Calculated properties

Q: What does HSE06 hybrid DFT give for C substituting for N (site 6 of 8) in InGa6AlN8 [Pm] (12.5% C)?
A: The calculated occupied-unoccupied gap is 0.000 eV.

Task: estimate the GGA-PBE result for Mg2ZnO3 [Immm].
Answer: ΔEf -2.22 eV per atom

Q: What does GGA-PBE give for the (11-20) face of Zn2HgMg2Te5 [R3m] (4.5 Å film)?
A: The surface energy per unit area is 0.18 J/m2.

Q: What does GGA-PBEsol give for a (101) surface slab of Fe2LaP2 (about 7 Å thick (on the ordered crystal's own axes), with N for the outermost P)?
A: The mean distance to the closest neighbouring atom is 2.070 Å, the thickness between the outermost atoms is 5.074 Å and the substituent–host nearest-neighbor distance in the film is 1.823 Å.

Task: estimate the PBE+D3(BJ) result for V substituting for Mo in TaMoS4 [P-6m2] (under -1.2% of biaxial strain in the (0001) plane, 1 in 4).
Answer: a-axis length 3.188 Å, unit-cell edge length c 11.97 Å, mean distance between the dopant and its 6 nearest neighbours 2.355 Å and ΔV/V (per-atom volumes) -0.618 %

Task: estimate the GGA-PBEsol result for a two-dimensional structure of InAl5Te3Se3.
Answer: ΔEf -0.44 eV per atom

Q: What does GGA-PBEsol give for TiSi [Cmmm] (remark: doubtful)?
A: The average Fermi velocity is 4.345 10⁵ m/s.

Task: estimate the r2SCAN+D3(BJ)-ATM result for the (11-20) face of LiNbO3-type TaLiO3 (7.8 Å film).
Answer: surface energy per unit area 1.70 J/m2

Task: estimate the SevenNet-l3i5+D3(BJ) (machine-learned potential) result for In3AlP2O10 [P1].
Answer: atomic volume 12.6 Å^3/atom

Q: What does r2SCAN meta-GGA give for tongbaite (Cr3C2)?
A: The mean density of states in a window of roughly ±0.4 eV centred on EF is 0.675 states/eV per atom.

Task: estimate the vdW-DF-C09 result for HfN [P63/mmc].
Answer: mean density of states in a window of roughly ±0.2 eV centred on EF 0.252 states/eV per atom

Q: What does PET-OMAD-S (machine-learned potential) give for a neutral arsenic-on-phosphorus antisite defect (As(P)) in Ga3As2P [I-4m2] (30-atom cell, from the pure elements)?
A: The formation energy E_f is 0.15 eV.